Simulation summary

r2SCAN meta-GGA gives a (105)-oriented surface of tetragonal Tb5Zn4In [#123] a surface energy per unit area of 1.10 J/m².
r2SCAN+rVV10 predicts that trigonal Pt3Sb4Te2 [#157] has a bulk elastic modulus of 62 GPa.
r2SCAN+rVV10 gives a neutral O vacancy in K2Ba8O8(O2) [P1] (O-rich) a defect formation enthalpy ΔHf of 1.02 eV.
r2SCAN meta-GGA predicts that the (101) surface of SmPdGa [Pnma] has a r2SCAN energy change on adsorption of H2S without dissociation of -0.77 eV.
r2SCAN meta-GGA gives HfNi3Ge2 [C2/m] a theoretical band gap Eg of 0.00 eV.
HSE06 hybrid DFT predicts that merwinite (tricalcium magnesium disilicate) has a theoretical direct gap Eg^dir of 6.85 eV.
r2SCAN meta-GGA predicts that Fe5GeB2 [I4/mcm] has a calculated density of 7.55 g/cm3, a formation energy with respect to competing phases of 37 meV per atom, an E_coh per atom of 5.11 eV atom⁻¹ and a total DOS at the Fermi energy of 0.47 per eV per atom.
r2SCAN+U gives Ba3Fe2TiO8 [Ama2] a ΔHf of -2.71 eV atom⁻¹.